Task: estimate the PET-MAD-S 1.6 (machine-learned potential) result for the trigonal PtCuSn2 (10-10) surface in P-3m1 (d_slab = 3.5 Å).
Answer: surface energy σ 0.93 J/m^2

Task: estimate the PBEsol+D3(BJ) result for the cinnabar-type mercury(II) telluride (10-10) surface (d_slab = 9.6 Å) (remark: doubtful: it includes the strain energy of another functional's geometry).
Answer: surface energy σ 0.68 J/m^2

Task: estimate the vdW-DF2 result for the tetragonal LaIrSi3 (100) surface in I4mm (d_slab = 6.4 Å) (remark: doubtful: it includes the strain energy of another functional's geometry).
Answer: surface energy σ 0.94 J/m^2

Task: estimate the SevenNet-0 (machine-learned potential) result for the cubic niobium(II) oxide (110) surface in Pm-3m (d_slab = 10.9 Å).
Answer: surface energy σ 1.56 J/m^2

Task: estimate the PET-MAD-S 1.6 (machine-learned potential) result for the monoclinic Pt6STe5 (010) surface in Cm (d_slab = 5.8 Å).
Answer: surface energy σ 1.02 J/m^2

Q: What does PET-OMat-S (machine-learned potential) give for the (11-20) surface of Mg2SSe in P3m1 (10.4 Å film)?
A: The surface energy σ is 0.45 J/m^2.

Task: estimate the DFT (PBEsol) result for the (010) surface of SnSi2CGe2 in Imm2 (5.8 Å film).
Answer: surface energy σ 1.03 J/m^2

Task: estimate the MACE-MPA-0 (machine-learned potential) result for the (010) surface of ZrHf3O8 in Cmmm (6.9 Å film).
Answer: surface energy σ 0.68 J/m^2

Q: What does WC give for the CuPt-ordered In0.5Al0.5P (11-20) surface (d_slab = 8.1 Å) (remark: doubtful: it includes the strain energy of another functional's geometry)?
A: The surface energy σ is 0.78 J/m^2.

Measurements on Ni (Fm-3m) find a mean surface energy of 2.28 J/m² (solid-vapor surface).
Q: What does PET-OMat-S (machine-learned potential) give for the hexagonal close-packed nickel (10-10) surface (d_slab = 17.2 Å)?
A: The surface energy σ is 2.06 J/m^2.

Task: estimate the r2SCAN meta-GGA result for the tetragonal caesium superoxide (100) surface (d_slab = 4.5 Å) (remark: doubtful: it includes the strain energy of another functional's geometry).
Answer: surface energy σ 0.22 J/m^2

Q: What does DFT (PBE) give for the rock-salt calcium monosulfide (001) surface (d_slab = 5.6 Å) (remark: doubtful: it includes the strain energy of another functional's geometry)?
A: The surface energy σ is 0.40 J/m^2.